Calculated properties

According to detailed balance with unit sticking on r²SCAN+rVV10//rev-vdW-DF2, MoOBr adsorbed on Si-terminated Mo5Si3(110) (remark: the same calculation in rev-vdW-DF2 missed its lab check on binding energies) has a log10(k_des/s⁻¹) at 200 °C of -34.0, a log10(k_des/s⁻¹) at 300 °C of -24.8 and a log10(k_des/s⁻¹) at 400 °C of -18.4.
At the detailed balance with unit sticking on rev-vdW-DF2 level, SiI₂ on the Mo/Si-terminated (110) surface of tetragonal MoSi₂ (remark: this method missed its lab check on binding energies; some starts fell apart, so it may be short-lived) shows a log10(k_des/s⁻¹) at 200 °C of -18.0, a log10(k_des/s⁻¹) at 300 °C of -11.9 and a log10(k_des/s⁻¹) at 400 °C of -7.7.
According to detailed balance with unit sticking on optB88-vdW//rev-vdW-DF2, the Hacac/Rh(100) adsorption system (Hacac: acetylacetone (enol)) (remark: the same calculation in rev-vdW-DF2 missed its lab check on binding energies) has a log10(k_des/s⁻¹) at 200 °C of -2.8, a log10(k_des/s⁻¹) at 300 °C of 1.1 and a log10(k_des/s⁻¹) at 400 °C of 3.8.
According to detailed balance with unit sticking on rev-vdW-DF2, RuO₃ on Al/Ru-terminated RuAl(110) (remark: this method missed its lab check on binding energies; some starts fell apart, so it may be short-lived) has a log10(k_des/s⁻¹) at 200 °C of -38.4, a log10(k_des/s⁻¹) at 300 °C of -28.6 and a log10(k_des/s⁻¹) at 400 °C of -21.8.
At the detailed balance with unit sticking on r²SCAN+rVV10//rev-vdW-DF2 level, AlFI₂ surface species on a NiAl(100) slab with aluminum termination (remark: the same calculation in rev-vdW-DF2 missed its lab check on binding energies) shows a log10(k_des/s⁻¹) at 200 °C of -15.7, a log10(k_des/s⁻¹) at 300 °C of -10.0 and a log10(k_des/s⁻¹) at 400 °C of -6.1.
According to detailed balance with unit sticking on RPBE//rev-vdW-DF2, CH₂CNH adsorbed on the (010) surface of NiSi with mixed Ni/Si termination (lattice parameters b < a < c) (remark: the same calculation in rev-vdW-DF2 missed its lab check on binding energies) has a log10(k_des/s⁻¹) at 200 °C of -1.0, a log10(k_des/s⁻¹) at 300 °C of 2.4 and a log10(k_des/s⁻¹) at 400 °C of 4.7.
At the detailed balance with unit sticking on r²SCAN+rVV10//rev-vdW-DF2 level, AlH2(Me-amd) adsorbed on Al-terminated Ni2Al3(10-11) (Me-amd: N,N'-dimethylacetamidinate) (remark: the same calculation in rev-vdW-DF2 missed its lab check on binding energies) shows a log10(k_des/s⁻¹) at 200 °C of -12.0, a log10(k_des/s⁻¹) at 300 °C of -6.2 and a log10(k_des/s⁻¹) at 400 °C of -2.1.
According to detailed balance with unit sticking on optB88-vdW//rev-vdW-DF2, N(CH₃)₃ on Al-terminated D0₂₃-ZrAl₃(110) (remark: the same calculation in rev-vdW-DF2 missed its lab check on binding energies) has a log10(k_des/s⁻¹) at 200 °C of 4.9, a log10(k_des/s⁻¹) at 300 °C of 6.9 and a log10(k_des/s⁻¹) at 400 °C of 8.2.
At the detailed balance with unit sticking on optB88-vdW//rev-vdW-DF2 level, CH₃CH(CH₃)NCHCH₃ on Co/Si-terminated CoSi₂(110) (remark: the same calculation in rev-vdW-DF2 missed its lab check on binding energies) shows a log10(k_des/s⁻¹) at 200 °C of -0.1, a log10(k_des/s⁻¹) at 300 °C of 3.1 and a log10(k_des/s⁻¹) at 400 °C of 5.4.
At the detailed balance with unit sticking on r²SCAN+rVV10//rev-vdW-DF2 level, CF₃CHO on the (100) surface of iridium (remark: the same calculation in rev-vdW-DF2 missed its lab check on binding energies) shows a log10(k_des/s⁻¹) at 200 °C of -1.1, a log10(k_des/s⁻¹) at 300 °C of 2.3 and a log10(k_des/s⁻¹) at 400 °C of 4.7.
According to detailed balance with unit sticking on optB88-vdW//rev-vdW-DF2, AlClI2 adsorbed on Al/Cu-terminated θ-CuAl2(101) (remark: the same calculation in rev-vdW-DF2 missed its lab check on binding energies; some starts fell apart, so it may be short-lived) has a log10(k_des/s⁻¹) at 200 °C of -2.5, a log10(k_des/s⁻¹) at 300 °C of 0.8 and a log10(k_des/s⁻¹) at 400 °C of 3.2.
According to detailed balance with unit sticking on r²SCAN+rVV10//rev-vdW-DF2, CH₃NCCH₂ adsorbate on Al/Cu-terminated η2-CuAl(001) slab (axes b < c < a) (remark: the same calculation in rev-vdW-DF2 missed its lab check on binding energies) has a log10(k_des/s⁻¹) at 200 °C of -10.9, a log10(k_des/s⁻¹) at 300 °C of -5.7 and a log10(k_des/s⁻¹) at 400 °C of -2.0.
According to detailed balance with unit sticking on r²SCAN+rVV10//rev-vdW-DF2, the SiF₂/HfSi(210) adsorption system (Si-terminated surface, crystal axes chosen so that b < c < a) (remark: the same calculation in rev-vdW-DF2 missed its lab check on binding energies) has a log10(k_des/s⁻¹) at 200 °C of -5.9, a log10(k_des/s⁻¹) at 300 °C of -2.0 and a log10(k_des/s⁻¹) at 400 °C of 0.8.
At the detailed balance with unit sticking on RPBE//rev-vdW-DF2 level, AlH₃ on the (111) surface of platinum (remark: the same calculation in rev-vdW-DF2 missed its lab check on binding energies) shows a log10(k_des/s⁻¹) at 200 °C of -11.9, a log10(k_des/s⁻¹) at 300 °C of -7.0 and a log10(k_des/s⁻¹) at 400 °C of -3.6.
At the detailed balance with unit sticking on optB88-vdW//rev-vdW-DF2 level, Ti(N(CH3)2)2Cl2 adsorbed on Si/Ti-terminated C54-TiSi2(131) (axes a < b < c) (remark: the same calculation in rev-vdW-DF2 missed its lab check on binding energies) shows a log10(k_des/s⁻¹) at 200 °C of -13.3, a log10(k_des/s⁻¹) at 300 °C of -7.3 and a log10(k_des/s⁻¹) at 400 °C of -3.0.
At the detailed balance with unit sticking on rev-vdW-DF2 level, SiH₂F₂ on Si/Ti-terminated Ti₅Si₃(0001) (remark: this method missed its lab check on binding energies; the program warned about an electronic state) shows a log10(k_des/s⁻¹) at 200 °C of -7.1, a log10(k_des/s⁻¹) at 300 °C of -2.9 and a log10(k_des/s⁻¹) at 400 °C of 0.1.
According to detailed balance with unit sticking on rev-vdW-DF2, CH₂CCH₂ on Hf/N-terminated HfN(100) (remark: this method missed its lab check on binding energies) has a log10(k_des/s⁻¹) at 200 °C of -3.5, a log10(k_des/s⁻¹) at 300 °C of 0.1 and a log10(k_des/s⁻¹) at 400 °C of 2.6.